Computed values

r2SCAN+rVV10 run on bare Si(100), with buckled dimers (p(2×2)), Si atom (in C4H13N2Si; bonded to H and 2 N, and to Si of the surface) of reacted SiH(NMe2)3 (split into C4H13N2Si (on Si) and C2H6N (on Si)), coverage 0.85 per nm² (remark: other products may be lower) finished: bond length Si-H = 1.48 Å, shortest bond length Si-N = 1.70 Å, longest bond length Si-N = 1.95 Å, bond length Si-Si (to the surface) = 2.36 Å, height above the adsorbate-free surface's top heavy atom = 1.7 Å
r2SCAN+rVV10 run on bare Mo(110) surface, Si atom (in SiH; bonded to H, and to 3 Mo of the surface; one of 2 alike) of the adsorbed product of the step Si2H6 → SiH3* + SiH3*, coverage 0.89 per nm² (remark: the product may have lower forms) finished: bond length Si-H = 1.49 Å, shortest bond length Si-Mo (to the surface) = 2.51 Å, longest bond length Si-Mo (to the surface) = 2.53 Å, height above the adsorbate-free surface's top heavy atom = 2.0 Å
r2SCAN+rVV10 run on bare RuAl(110), Si atom (in SiH; bonded to H, and to 2 Ru of the surface; one of 2 alike) of reacted Si2H6 (split into 2 × SiH (on Ru) and 4 × H (on Ru)), coverage 1.00 per nm² (remark: other products may be lower) finished: bond length Si-H = 1.50 Å, bond length Si-Ru (to the surface) = 2.27 Å, height above the adsorbate-free surface's top heavy atom = 1.8 Å